Simulation summary

formula & system & functional & remark & result \\
\hline
hydroxylated m-ZrO₂(1̄11), OH_br density = 4.5 nm⁻² (br = bridging) & reaction O-H* + HfCl4 → O-HfCl3* + HCl (first ligand exchange), slab model with a 1.33 nm² lateral cell & ωB97M-V//r²SCAN+rVV10 & r2SCAN+rVV10 missed its lab check on barriers & transition-state energy (relative to the separated reactants) -2.40 eV; reverse barrier (from an intermediate) 1.13 eV; overall barrier (largest rise from any state to a later one, desorption included) 1.36 eV \\
clean Ru(0001) & reaction HfI4 → HfI3* + I* at a full inhibitor layer of acetic acid (bound by AcOH → C2H3O2* + ½ H2; 7.6 per nm²), less one molecule per cell,, 1.57 nm² of surface per supercell & optB88-vdW//r²SCAN+rVV10 & not checked against measurements; from a constrained structure, not a true saddle; the top may be a constrained point on the way into the layer & transition-state energy (relative to the separated reactants) 0.15 eV; shift of the transition-state energy by the inhibitor (inhibited less uninhibited surface, each at its best site) 4.78 eV \\
amorphous TiO2 with 4.1 OH per nm² & reaction O-H* + HfCl4 → O-HfCl3* + HCl at a full inhibitor layer of pyridine (bound by pyridine + H* → C5H6N*; 1.4 per nm²), less one molecule per cell,, 1.46 nm² cell & rev-vdW-DF2//r²SCAN+rVV10 & not checked against measurements; one patch of a glass that a learned potential made & transition-state energy (relative to the separated reactants) -0.75 eV; activation barrier (from the adsorbed state) 1.30 eV; shift of the transition-state energy by the inhibitor (inhibited less uninhibited surface, each at its best site) 0.43 eV; reaction energy (from the separated reactants to the adsorbed products) -0.98 eV; reaction energy (from the separated reactants to the separated products) -0.64 eV \\
non-crystalline SiO₂ & reaction Si-O + HCl → Si-Cl + H-O of one molecule with one Si-O bond, for one 1.62 Å Si–O bond chosen for its low-energy transition state, attacked Si coordinated by 4 O, leaving O by 2 Si, Si–O–Si angle 128° & rev-vdW-DF2 on r²SCAN+rVV10 geometries & barely checked against measurements; a learned potential made the glass; probably about 0.2 eV too low, to judge by coupled cluster on molecules; the highest of 2 saddles; a higher saddle may lie on the way & transition-state energy (relative to the free gas and the empty glass) 0.58 eV; activation barrier (from the molecule's lowest state beside the bond) 0.85 eV \\
a-Al₂O₃ with a surface OH coverage of 7.2 per nm² & reaction O-H* + WF6 → O-WF5* + HF at a full inhibitor layer of acetic acid (bound by AcOH + OH* → C2H3O2* + H2O; 5.4 per nm²), less one molecule per cell,, 1.11 nm² of surface per supercell & ωB97M-V//r²SCAN+rVV10 & not checked against measurements; one patch of a glass that a learned potential made; the reference layer relaxed to a lower form; the slab has a lower form & transition-state energy (relative to the separated reactants) 1.18 eV; activation barrier (from the adsorbed state) 1.74 eV; shift of the transition-state energy by the inhibitor (inhibited less uninhibited surface, each at its best site) 1.84 eV; reaction energy (from the separated reactants to the adsorbed products) 0.56 eV; reaction energy (from the separated reactants to the separated products) 0.16 eV \\
organosilicate glass (SiCOH) with 25% of the bridging O atoms replaced by CH₂ (Si₃₂C₁₆O₄₈H₃₂ supercell) & reaction Si-O + HF → Si-F + H-O of one molecule with one Si-O bond, a single typical 1.63 Å bond between the attacked Si (bound to 4 O) and the leaving O (bound to 2 Si, bond angle 144°) & r²SCAN on r²SCAN+rVV10 geometries & barely checked against measurements; the glass is a bond-switching model; probably about 0.2 eV too low, to judge by coupled cluster on molecules; the highest of 2 saddles & transition-state energy (relative to the free gas and the empty glass) 1.16 eV; activation barrier (from the molecule's lowest state beside the bond) 1.56 eV \\
clean W(110) & reaction HfCp(NMe2)3 → C11H22HfN3* + H* (by C-H scission; HfCp(NMe2)3 = (cyclopentadienyl)tris(dimethylamido)hafnium) at a full inhibitor layer of 1,3-dimethylimidazol-2-ylidene (bound by IMe → C5H7N2* + ½ H2; 3.4 per nm²), less one molecule per cell,, 1.48 nm² of surface per supercell & optB88-vdW//r²SCAN+rVV10 & not checked against measurements & transition-state energy (relative to the separated reactants) -0.54 eV; shift of the transition-state energy by the inhibitor (inhibited less uninhibited surface, each at its best site) 1.98 eV; reaction energy (from the separated reactants to the adsorbed products) -1.58 eV \\
amorphous Si3N4 with 4.3 NH2 and 4.3 NH per nm² & reaction MoOF4 → MoOF3* + F* at a full inhibitor layer of acetylacetone (enol) (bound by Hacac + NH2* → C5H7O2* + NH3; 3.4 per nm²), less one molecule per cell,, 1.16 nm² cell & r²SCAN+rVV10 & not checked against measurements; an unconfirmed saddle; its edge-sharing tetrahedra may be unusually reactive; one patch of a glass that a learned potential made; other bonds change too; the slab has a lower form & transition-state energy (relative to the separated reactants) 0.60 eV; activation barrier (from the adsorbed state) 1.91 eV; shift of the transition-state energy by the inhibitor (inhibited less uninhibited surface, each at its best site) 1.06 eV \\
a-HfO₂ with a surface OH coverage of 6.7 per nm² & reaction [C2H3O2]* + Ru(tmm)(CO)3 → [C2H3O2]Ru(tmm)(CO)2* + CO (Ru(tmm)(CO)3 = tricarbonyl(trimethylenemethane)ruthenium) at a full inhibitor layer of acetic acid (bound by AcOH + OH* → C2H3O2* + H2O; 6.7 per nm²), less one molecule per cell,, 1.19 nm² of surface per supercell & r²SCAN+rVV10 & not checked against measurements; an unconfirmed saddle; one patch of a glass that a learned potential made & transition-state energy (relative to the separated reactants) 1.27 eV; activation barrier (from the adsorbed state) 1.79 eV \\
Cu2O(100) with 5.6 bridging OH per nm² (a model of copper's native oxide) & reaction [C4H9S]* + HfCl4 → Cl* + [C4H9S]HfCl3 at a full inhibitor layer of butanethiol (bound by BuSH + OH* → C4H9S* + H2O; 5.6 per nm²), less one molecule per cell,, 1.43 nm² cell & r²SCAN+rVV10 & not checked against measurements; from a constrained structure, not a true saddle; the true top may be higher & transition-state energy (relative to the separated reactants) 1.60 eV; activation barrier (from the adsorbed state) 2.01 eV \\
clean (100) surface of TiN & reaction MoOF4 → MoOF3* + F* at a full inhibitor layer of bis(dimethylamino)dimethylsilane (bound by SiMe2(NMe2)2 → SiC4H12N* + C2H6N*; 1.1 per nm²), 1.78 nm² of surface per supercell & optB88-vdW//r²SCAN+rVV10 & not checked against measurements; its electronic state is in doubt & transition-state energy (relative to the separated reactants) -3.31 eV; activation barrier (from the adsorbed state) 1.19 eV; shift of the transition-state energy by the inhibitor (inhibited less uninhibited surface, each at its best site) 0.23 eV; reaction energy (from the separated reactants to the adsorbed products) -4.24 eV \\
clean Pt(111) & reaction Hf(MeCp)2Me2 → C14H19Hf* + H* (by C-H scission; Hf(MeCp)2Me2 = dimethylbis(methylcyclopentadienyl)hafnium), 1.07 nm² of surface per supercell & optB88-vdW//r²SCAN+rVV10 & r2SCAN+rVV10 missed its lab check on barriers; a lower path may exist; its electronic state is in doubt & transition-state energy (relative to the separated reactants) -1.29 eV \\